When Zn_6/TiO$_2$(110) (rutile, clean surface) (lowest-energy geometry found, no chemical reaction with the support) is calculated with PBEsol (remark: the same calculation in r2SCAN+rVV10 missed its lab check; depends on the slab's thickness), the binding energy per atom relative to isolated adatoms (positive = bound) is 0.68 eV, the energy to remove one atom from the cluster as an isolated adatom is 0.83 eV, the formation energy per atom with respect to bulk metal is 0.65 eV, the per-atom atomization energy of the supported cluster, to free atoms and the bare surface is 0.93 eV, the energy required to break up into separate 4- and 2-atom clusters on the surface is 0.20 eV and the energy required to break up into separate 3- and 3-atom clusters on the surface is -0.19 eV. When the aqueous oxidation of the Si-H bond of Si(SiH3)2(OH)-H (a cluster model of silicon) by H2SO5 (3 further explicit waters, etchant at 1 mol/L, its parts already together, multistep oxidation) is calculated with ωB97M-V/C-PCM//B3LYP-D4 (remark: this method missed its lab check), the Gibbs free energy of association of the separated reactants into the reactant complex at 25 °C is 17.9 kJ/mol, the ΔG(separated reactants → TS1) for Si-O formation with 2 H transfers at 25 °C is 67.3 kJ/mol, the ΔG$_{IM}$ relative to the sum of the isolated reactants (adduct intermediate, T = 25 °C) is 39.1 kJ/mol, the ΔG of TS2 relative to the separated reactants (H–O formation, Si–H and O–O cleavage, 2 H transfers, 25 °C) is 119.5 kJ/mol and the Gibbs free energy of the product complex relative to the separated reactants at 25 °C is -430.5 kJ/mol. We ran LDA on vacancy-compensated Sc-doped HfO$_2$ (monoclinic, P21/c) with 6.25% Sc on cation sites and 1.56% vacancies on O sites (epitaxially strained to the (111) plane of the polar phase at -2% biaxial strain, in its own lowest-energy orientation, single Hf$_{30}$Sc$_2$O$_{63}$ SQS) (remark: not checked against measurements; the monoclinic phase is strongly distorted) and found that its energy above the polar Pca2_1 film is 14.5 meV per formula unit. We ran HSE06-D3(BJ)//r²SCAN+rVV10 on the reaction OH* + NH3 → NH2* + H2O (surface group's replacement) on hydroxylated rutile SnO$_2$ (110) surface with terminal and bridging OH densities of 4.7 and 4.7 nm⁻² respectively (1.29 nm² surface cell) (remark: not checked against measurements; sensitive to the slab's thickness) and found that its E$_a$ from the adsorbed state is 2.36 eV, its ΔE$_{TS}$ with reactants at infinite separation as reference is 1.78 eV and its energy barrier of the reverse surface reaction, from adsorbed products is 2.06 eV. We ran r2SCAN on the $\mathrm{Ar_{i}}$ defect in tungsten mononitride in Pm$\bar{3}$m, no. 221 (minimum-energy configuration, Ar_N plus kicked-out N, Ar coordination 4 W + 9 N, off-lattice host N) and found that its shortest argon-tungsten distance is 2.37 Å, its shortest argon-nitrogen distance is 2.73 Å and its distance from Ar to the nearest ideal N lattice site (vacant) is 0.24 Å. When polar orthorhombic Hf$_{0.5}$Zr$_{0.5}$O$_2$ (space group Pca2_1) with 3.12% of the cations replaced by La and 1.56% of the anions replaced by H (fully relaxed, single Zr$_{16}$Hf$_{15}$LaO$_{63}$H SQS) is calculated with r²SCAN+rVV10, the ECN(O) is 3.4, the average bond length of O is 2.141 Å, the ECN(H) is 2.9 and the average bond length of H is 2.094 Å. We ran HSE06 on O on P's site next to Si on Ga's site in zinc-blende GaP in F-43m (charge +1, spin 1/2, about Cs symmetry, nucleus: Ga with 3 P at 2.33 to 2.36 Å, with the most spin, mean of 2 alike) (remark: this charge is never the stable one) and found that its Voronoi atomic spin population ρ is 0.241 electrons, its net s-electron spin within the atom's projector augmented-wave sphere is 0.038 electrons, its integrated p spin density inside the atomic PAW sphere is 0.130 electrons and its d-orbital spin population in the atom's PAW sphere is 0.001 electrons. We ran LAK on r²SCAN geometries on tellurium-doped InSb (F-43m) with a dopant concentration of 2.3×10²⁰ atoms/cm³ (1.56% of the antimony replaced) (periodic dopant array, charge state q = 0, cell fixed to the undoped r2SCAN+rVV10 lattice, no SOC) (remark: not checked against measurements) and found that its free electrons per dopant is 1. We ran r²SCAN+rVV10//rev-vdW-DF2 on the loss of one O atom from adsorbed HCOOH to the Mo(110) surface, leaving CHOH* and O*, at a CO precoverage of 7.1 per nm² (surface cell area 1.12 nm²) (remark: the same calculation in rev-vdW-DF2 missed its lab check on clean surfaces' barriers; the barrier may be far too high, as the top wasn't joined to the reactant; no saddle, as the path falls straight to the products) and found that its maximum energy along the proposed reaction path, relative to the adsorbed reactant is 0.45 eV and its height of the proposed path's energy maximum above the individually adsorbed products is 1.65 eV. We ran optB86b-vdW on r²SCAN geometries on the $\mathrm{W_{Si}}$ defect in rhodium monosilicide in Pnma, no. 62 (chemical potentials bounded by the elemental phases or spontaneous vacancy formation, competing compounds not considered) (remark: not checked against measurements) and found that its heat of solution of bulk tungsten at the Rh-rich limit is 1.89 eV and its heat of solution of bulk tungsten at the Si-rich limit is 3.46 eV. When the band of the bend of CH bonded to two C (the 3rd highest in wavenumber of 8 such; 2 modes per cell) at the reacting site after the step aniline → NHPh* + H* (aniline dissociates at a bond to H) on clean Cu(111) surface (cell area 0.9 nm²) is calculated with rev-vdW-DF2 (remark: not checked against measurements; the product may have lower forms), the I$_{IR}$ per cell (E ⊥ surface) is 0.8 km/mol. When the band of the O-H stretch of OH bonded to Zn (one mode per cell) at the reacting site after the step O-H* + HfCl4 → O-HfCl3* + HCl on hydroxylated wurtzite ZnO(0001) (5.6 bridging OH/nm²) (cell area 1.1 nm²) is calculated with r²SCAN+rVV10 (remark: the slab has an unscreened polarization field; the product may have lower forms), the average bond length for the stretching mode is 0.961 Å and the longitudinal interatomic force constant (Cartesian IFC) of the bond is 50.1 eV/Å².